{"compound": "PtSc3C", "space_group": "Imma", "method": "r2SCAN meta-GGA", "Drude plasma frequency [eV]": 1.99, "Fermi velocity v_F (rms) [×10⁵ m/s]": 1.68, "ρ·λ [×10⁻¹⁶ Ω m²]": 24.8, "lowest free-carrier plasma energy [eV]": 1.40, "highest plasma frequency ω_p in any direction [eV]": 2.46, "product of resistivity and electron mean free path along the most favourable axis [×10⁻¹⁶ Ω m²]": 17.8}
{"compound": "SnNi4Ca2As3", "space_group": "P-4m2", "method": "r2SCAN meta-GGA", "Drude plasma frequency [eV]": 4.26, "Fermi velocity v_F (rms) [×10⁵ m/s]": 4.51, "ρ·λ [×10⁻¹⁶ Ω m²]": 12.7, "lowest free-carrier plasma energy [eV]": 3.77, "highest plasma frequency ω_p in any direction [eV]": 4.49, "product of resistivity and electron mean free path along the most favourable axis [×10⁻¹⁶ Ω m²]": 11.6}
{"compound": "Fr3PoF8", "space_group": "I-42m", "method": "r2SCAN meta-GGA", "Drude plasma frequency [eV]": 0.15, "Fermi velocity v_F (rms) [×10⁵ m/s]": 0.96, "lowest free-carrier plasma energy [eV]": 0.15, "highest plasma frequency ω_p in any direction [eV]": 0.17, "degree of spin polarization of the current [%]": -68}
{"compound": "Zn4Au3Cu4", "space_group": "Immm", "method": "r2SCAN meta-GGA", "Drude plasma frequency [eV]": 8.16, "Fermi velocity v_F (rms) [×10⁵ m/s]": 11.9, "ρ·λ [×10⁻¹⁶ Ω m²]": 8.99, "lowest free-carrier plasma energy [eV]": 7.37, "highest plasma frequency ω_p in any direction [eV]": 8.68, "product of resistivity and electron mean free path along the most favourable axis [×10⁻¹⁶ Ω m²]": 7.75}
{"compound": "IrLaBa2", "space_group": "R3m", "method": "r2SCAN meta-GGA", "Drude plasma frequency [eV]": 1.75, "Fermi velocity v_F (rms) [×10⁵ m/s]": 3.00, "ρ·λ [×10⁻¹⁶ Ω m²]": 50.8, "lowest free-carrier plasma energy [eV]": 1.63, "highest plasma frequency ω_p in any direction [eV]": 1.97, "product of resistivity and electron mean free path along the most favourable axis [×10⁻¹⁶ Ω m²]": 43.9}
{"compound": "ordered PtTe1.5Se0.5", "space_group": "C2/m", "method": "r2SCAN+rVV10", "Drude plasma frequency [eV]": 3.15, "Fermi velocity v_F (rms) [×10⁵ m/s]": 5.08, "ρ·λ [×10⁻¹⁶ Ω m²]": 26.9, "lowest free-carrier plasma energy [eV]": 3.07, "highest plasma frequency ω_p in any direction [eV]": 3.30, "product of resistivity and electron mean free path along the most favourable axis [×10⁻¹⁶ Ω m²]": 25.3}
{"compound": "Pd2Ni7La3", "space_group": "R-3m", "method": "r2SCAN meta-GGA", "Drude plasma frequency [eV]": 2.27, "Fermi velocity v_F (rms) [×10⁵ m/s]": 2.06, "ρ·λ [×10⁻¹⁶ Ω m²]": 22.1, "lowest free-carrier plasma energy [eV]": 1.90, "highest plasma frequency ω_p in any direction [eV]": 2.43, "product of resistivity and electron mean free path along the most favourable axis [×10⁻¹⁶ Ω m²]": 19.5}
{"compound": "ZnSc6Se5", "space_group": "C2/m", "method": "r2SCAN meta-GGA", "Drude plasma frequency [eV]": 3.34, "Fermi velocity v_F (rms) [×10⁵ m/s]": 4.91, "ρ·λ [×10⁻¹⁶ Ω m²]": 22.0, "lowest free-carrier plasma energy [eV]": 3.18, "highest plasma frequency ω_p in any direction [eV]": 3.42, "product of resistivity and electron mean free path along the most favourable axis [×10⁻¹⁶ Ω m²]": 20.7}